Formula	Case	Theory	Remark	Size of the quadrupole coupling C_Q of ⁷¹Ga (mean over 16 sites where that is Ga) [MHz]	Size of the quadrupole coupling C_Q of ⁷¹Ga (lowest of 16 sites where that is Ga) [MHz]	Size of the quadrupole coupling C_Q of ⁷¹Ga (highest of 16 sites where that is Ga) [MHz]	Scatter (1σ) of the size of the quadrupole coupling C_Q of ⁷¹Ga (over 16 sites where that is Ga) [MHz]
InGaZnO4 (amorphous, low density, 4.75 g/cm³)	nearest metal to an H on metal at an O vacancy holding one H (charge -1; with two electrons trapped on metals)	LAK on r2SCAN geometries	such values missed their lab check; a learned potential made the glass; most sites may ionize in a larger cell; some sites include a lasting rearrangement of the glass; most sites are probably less stable than at charge +1	16.9	7.8	30.2	7.2